Within Stillinger-Weber (force field), ZnCd$_3$Hg$_6$S$_4$Te$_6$ (space group Pm, monoclinic) is found to have a G$_{VRH}$ of 19.18 GPa, an aggregate Young's modulus Y (VRH) of 50.99 GPa, an ω$_{max}$(Γ) of the simulation cell of 399.3 1/cm, an alloy formation enthalpy from the R3m parent compounds Cd$_2$Hg$_3$S$_2$Te$_3$ and Zn$_2$Hg$_3$S$_2$Te$_3$ of -6.578 meV per atom, a ν$_H$ of 0.329 and a polycrystalline longitudinal sound velocity of 3.266 km s⁻¹. Within PET-OMat-S (machine-learned potential), Cu$_7$Al$_6$ (space group R$\bar{3}$m, rhombohedral) is found to have a G$_{VRH}$ of 29.42 GPa, an aggregate Young's modulus Y (VRH) of 81.27 GPa, an elastic tensor component C$_{11}$ of 164.1 GPa, an elastic tensor component C$_{12}$ of 91.17 GPa, an elastic tensor component C$_{13}$ of 73.85 GPa and an elastic tensor component C$_{33}$ of 223.2 GPa. Sc3InGa2Al4N10 (space group C2) was studied in PET-MAD-S 1.6 (machine-learned potential), where its G$_{VRH}$ equals 80.54 GPa, its aggregate Young's modulus Y (VRH) equals 209.5 GPa, its ω$_{max}$(Γ) of the simulation cell equals 781.8 1/cm, its alloy formation enthalpy from the I$\bar{4}$m2 parent compounds In$_2$GaAl$_2$N$_5$ and Sc$_2$GaAl$_2$N$_5$ equals 0.108 meV per atom, its ν$_H$ equals 0.301 and its polycrystalline longitudinal sound velocity equals 8.080 km s⁻¹. SrTl$_2$O$_2$ (space group R$\bar{3}$m, rhombohedral) was studied in rVV10, where its G$_{VRH}$ equals 19.96 GPa, its aggregate Young's modulus Y (VRH) equals 51.33 GPa, its elastic tensor component C$_{11}$ equals 87.17 GPa, its elastic tensor component C$_{12}$ equals 36.37 GPa and its elastic tensor component C$_{13}$ equals 23.18 GPa. HfZrN$_2$ (space group Pmmn, orthorhombic) was studied in MACE-MPA-0 (machine-learned potential), where its G$_{VRH}$ equals 148.9 GPa, its aggregate Young's modulus Y (VRH) equals 372.7 GPa, its ν$_H$ equals 0.251, its polycrystalline longitudinal sound velocity equals 6.580 km s⁻¹, its transverse acoustic velocity v$_T$ in polycrystalline form equals 3.793 km s⁻¹ and its Debye characteristic temperature from elastic data equals 548.6 K. Within PET-MAD-S 1.6 (machine-learned potential), HfTiPd4Al2 (space group P-6m2) is found to have a G$_{VRH}$ of 57.93 GPa, an aggregate Young's modulus Y (VRH) of 154.5 GPa, an elastic tensor component C$_{11}$ of 247.2 GPa, an elastic tensor component C$_{12}$ of 119.2 GPa, an elastic tensor component C$_{13}$ of 94.70 GPa and an elastic tensor component C$_{33}$ of 278.8 GPa. CoPS (space group P2$_1$/c, monoclinic) was studied in PET-OMat-S (machine-learned potential), where its G$_{VRH}$ equals 102.5 GPa, its aggregate Young's modulus Y (VRH) equals 248.2 GPa, its ν$_H$ equals 0.210, its polycrystalline longitudinal sound velocity equals 7.503 km s⁻¹, its transverse acoustic velocity v$_T$ in polycrystalline form equals 4.545 km s⁻¹ and its Debye characteristic temperature from elastic data equals 626.5 K. Within PET-OMat-S+D3(BJ) (machine-learned potential), Al$_4$Se$_5$S (space group Cm, monoclinic) is found to have a G$_{VRH}$ of 21.66 GPa, an aggregate Young's modulus Y (VRH) of 54.31 GPa, an ω$_{max}$(Γ) of the simulation cell of 448.4 1/cm, an alloy formation enthalpy from the Cmc21 parent compounds Al$_2$S$_3$ and Al$_2$Se$_3$ of 8.959 meV per atom and a ν$_H$ of 0.254. Fe$_3$Pd$_2$Pt$_2$Ni$_2$ (space group Cm, monoclinic) was studied in EAM (force field), where its G$_{VRH}$ equals 42.21 GPa, its aggregate Young's modulus Y (VRH) equals 117.6 GPa, its ω$_{max}$(Γ) of the simulation cell equals 253.8 1/cm, its alloy formation enthalpy from the C2/m parent compounds Fe$_3$Pt$_4$Ni$_2$ and Fe$_3$Pd$_4$Ni$_2$ equals 29.69 meV per atom, its ν$_H$ equals 0.393 and its polycrystalline longitudinal sound velocity equals 4.306 km s⁻¹. Within PET-OMAD-S+D3(BJ) (machine-learned potential), InSbSe (space group Pm) is found to have a G$_{VRH}$ of 12.03 GPa, an aggregate Young's modulus Y (VRH) of 31.09 GPa and a ν$_H$ of 0.293. Within PET-OMat-S (machine-learned potential), Li$_3$CeBiAs (space group C2/m, monoclinic) is found to have a G$_{VRH}$ of 31.96 GPa, an aggregate Young's modulus Y (VRH) of 75.74 GPa, an ω$_{max}$(Γ) of the simulation cell of 412.7 1/cm, an alloy formation enthalpy from the P$\bar{3}$m1 parent compounds Li$_3$CeAs$_2$ and Li$_3$CeBi$_2$ of 21.34 meV per atom, a ν$_H$ of 0.185 and a polycrystalline longitudinal sound velocity of 3.779 km s⁻¹. Within BEEF-vdW, zinc-blende BaS is found to have a G$_{VRH}$ of 4.04 GPa, an aggregate Young's modulus Y (VRH) of 11.55 GPa, an elastic tensor component C$_{11}$ of 28.87 GPa, an elastic tensor component C$_{12}$ of 25.71 GPa, an elastic tensor component C$_{44}$ of 7.44 GPa and a ν$_H$ of 0.428.